Calculated properties

wurtzite Al₀.₇₅Sc₀.₂₅N containing 8.33 at.% lanthanum relative to total cations, fully relaxed, single Al₃₂Sc₁₂La₄N₄₈ SQS, single domain by r²SCAN+rVV10 (remark: not checked against measurements) → elastic constant C11 270 GPa, elastic constant C12 142 GPa, elastic constant C13 118 GPa, elastic constant C33 234 GPa, elastic constant C44 82 GPa
polar orthorhombic (Pca21) ZrO₂ with Mg on 3.12% of the cation sites and compensating vacancies on 1.56% of the O sites, (111) thin film under -2% epitaxial strain, equal biaxial, one Zr₃₁MgO₆₃ SQS supercell, single-domain, Cartesian 1 along the longest lattice vector of the polar cell, 3 along +P with fluorite as the zero of polarization by r²SCAN (remark: not checked against measurements) → elastic constant C11 387 GPa, elastic constant C22 390 GPa, elastic constant C33 381 GPa, elastic constant C23 132 GPa, elastic constant C13 122 GPa, elastic constant C12 158 GPa
polar orthorhombic (Pca21) HfO₂ with Ca on 3.12% of the cation sites and compensating vacancies on 1.56% of the O sites, (111) thin film under -3% epitaxial strain, equal biaxial, one Hf₃₁CaO₆₃ SQS supercell, single-domain, Cartesian 1 along the longest lattice vector of the polar cell, 3 along +P with fluorite as the zero of polarization by r²SCAN+rVV10 (remark: not checked against measurements) → elastic constant C11 455 GPa, elastic constant C22 419 GPa, elastic constant C33 395 GPa, elastic constant C23 141 GPa, elastic constant C13 151 GPa, elastic constant C12 192 GPa
selenium-substituted Zn₀.₆₇Mg₀.₃₃O in the wurtzite structure at an anion-site concentration of 8.33%, fully relaxed, single Zn₃₂Mg₁₆O₄₄Se₄ SQS, single domain by r²SCAN (remark: not checked against measurements) → elastic constant C11 189 GPa, elastic constant C12 106 GPa, elastic constant C13 94 GPa, elastic constant C33 189 GPa, elastic constant C44 41 GPa
GaN (wurtzite), Si content 18.8% of cation sites, compensating cation vacancies 6.25% of cation sites, fully relaxed, single Ga₃₆Si₉N₄₈ SQS, single domain by r²SCAN+rVV10 (remark: not checked against measurements) → elastic constant C11 349 GPa, elastic constant C12 125 GPa, elastic constant C13 90 GPa, elastic constant C33 375 GPa, elastic constant C44 95 GPa
wurtzite GaN containing 8.33 at.% scandium relative to total cations, (0001) film, 0% epitaxial strain, one Ga₄₄Sc₄N₄₈ SQS supercell, single-domain state by r²SCAN (remark: not checked against measurements) → elastic constant C11 336 GPa, elastic constant C12 134 GPa, elastic constant C13 105 GPa, elastic constant C33 350 GPa, elastic constant C44 91 GPa
Ca-Hf co-doped wurtzite AlN with 8.33% Ca and 8.33% Hf on the cation sites, (0001) film, -1% epitaxial strain, one Al₄₀Ca₄Hf₄N₄₈ SQS supercell, single-domain state by r²SCAN (remark: not checked against measurements) → elastic constant C11 343 GPa, elastic constant C12 147 GPa, elastic constant C13 118 GPa, elastic constant C33 314 GPa, elastic constant C44 96 GPa
wurtzite AlN with Gd on 8.33% of the cation sites, stress-free, one quasi-random Al44Gd4N48 cell, single domain by LDA (remark: not checked against measurements) → elastic constant C11 346 GPa, elastic constant C12 143 GPa, elastic constant C13 120 GPa, elastic constant C33 321 GPa, elastic constant C44 101 GPa
polar orthorhombic (Pca21) HfO₂ with Cd on 3.12% of the cation sites and compensating vacancies on 1.56% of the O sites, zero external stress, one Hf₃₁CdO₆₃ SQS supercell, one domain, index 1 for the long axis and 3 for the polar axis, pointing along P relative to fluorite by HSE06 (remark: not checked against measurements) → elastic constant C11 367 GPa, elastic constant C22 403 GPa, elastic constant C33 404 GPa, elastic constant C23 131 GPa, elastic constant C13 109 GPa, elastic constant C12 141 GPa
polar orthorhombic (Pca21) ZrO2 with Gd on 6.25% of the cation sites and compensating vacancies on 1.56% of the O sites, (001) film at +1% biaxial strain, one quasi-random Zr30Gd2O63 cell, single domain, axis 1 the long one and 3 along the polarization as counted from fluorite by r²SCAN+rVV10 (remark: not checked against measurements) → elastic constant C11 316 GPa, elastic constant C22 366 GPa, elastic constant C33 363 GPa, elastic constant C23 122 GPa, elastic constant C13 102 GPa, elastic constant C12 118 GPa
polar orthorhombic (Pca21) ZrO₂ with Sc on 6.25% of the cation sites and compensating vacancies on 1.56% of the O sites, (001) thin film under 0% epitaxial strain, equal biaxial, one Zr₃₀Sc₂O₆₃ SQS supercell, single-domain, Cartesian 1 along the longest lattice vector of the polar cell, 3 along +P with fluorite as the zero of polarization by GGA-PBEsol (remark: not checked against measurements) → elastic constant C11 353 GPa, elastic constant C22 367 GPa, elastic constant C33 366 GPa, elastic constant C23 126 GPa, elastic constant C13 112 GPa, elastic constant C12 143 GPa
polar orthorhombic (Pca21) ZrO₂ with Er on 6.25% of the cation sites and compensating vacancies on 1.56% of the O sites, (001) thin film under +2% epitaxial strain, equal biaxial, one Zr₃₀Er₂O₆₃ SQS supercell, single-domain, Cartesian 1 along the longest lattice vector of the polar cell, 3 along +P with fluorite as the zero of polarization by r²SCAN (remark: not checked against measurements) → elastic constant C11 209 GPa, elastic constant C22 342 GPa, elastic constant C33 339 GPa, elastic constant C23 105 GPa, elastic constant C13 62 GPa, elastic constant C12 60 GPa
polar orthorhombic (Pca21) Hf0.5Zr0.5O2 with Sn on 6.25% of the cation sites and uncompensated vacancies on 1.56% of the O sites, stress-free, one quasi-random Hf15Zr15Sn2O63 cell, single domain, axis 1 the long one and 3 along the polarization as counted from fluorite by GGA-PBEsol (remark: not checked against measurements) → elastic constant C11 342 GPa, elastic constant C22 359 GPa, elastic constant C33 357 GPa, elastic constant C23 118 GPa, elastic constant C13 99 GPa, elastic constant C12 130 GPa
polar orthorhombic (Pca21) Hf₀.₅Zr₀.₅O₂ with Zn on 9.38% of the cation sites and compensating vacancies on 4.69% of the O sites, zero external stress, one Zr₁₅Hf₁₄Zn₃O₆₁ SQS supercell, one domain, index 1 for the long axis and 3 for the polar axis, pointing along P relative to fluorite by HSE06 (remark: not checked against measurements; linear only in small strains) → elastic constant C11 323 GPa, elastic constant C22 363 GPa, elastic constant C33 366 GPa, elastic constant C23 120 GPa, elastic constant C13 98 GPa, elastic constant C12 127 GPa
wurtzite GaN containing 8.33 at.% indium relative to total cations, (0001) film, +1% epitaxial strain, one Ga₄₄In₄N₄₈ SQS supercell, single-domain state by LDA (remark: not checked against measurements) → elastic constant C11 333 GPa, elastic constant C12 121 GPa, elastic constant C13 96 GPa, elastic constant C33 367 GPa, elastic constant C44 92 GPa
sulfur-substituted ZnO in the wurtzite structure at an anion-site concentration of 2.08%, monodomain state, Zn₄₈O₄₇S cell at its equilibrium lattice parameters by r²SCAN (remark: not checked against measurements) → elastic constant C11 207 GPa, elastic constant C12 126 GPa, elastic constant C13 111 GPa, elastic constant C33 219 GPa, elastic constant C44 38 GPa